According to DFT (r2SCAN), Yb2CH2 (space group No. 164) has a net magnetic moment of 0.0 μB/atom.
At the DFT-PBE level, antiperovskite Ti3TlN shows a formation energy of -0.8 eV/atom.